DFT results

| crystal | symmetry | theory | r²SCAN-calculated overall uniaxial share of spin polarisation at the valence band edge [%] | r2SCAN spin splitting at the conduction band minimum [meV] | linear spin-splitting coefficient at the conduction band minimum (r2SCAN) [eV Å] | Rashba contribution to the spin texture at the conduction band edge (r2SCAN) [%] | proportion of conduction band edge spin polarization along one axis, r2SCAN meta-GGA [%] | r2SCAN overall share of conduction-band-edge spins along a single axis [%] |
|---|---|---|---|---|---|---|---|---|
| Cu2ZnSiTe4 | I-4 | r²SCAN with spin-orbit coupling | 50 | 0.000 | 0.26 | 45 | 69 | 35 |